DFT results

monoclinic Nb4RhPt3 (112) (space group C2/m), Nb4RhPt3-terminated, with Nb4RhPt3 beneath by r2SCAN -> tensile surface stress τ averaged over in-plane directions 2.6 N/m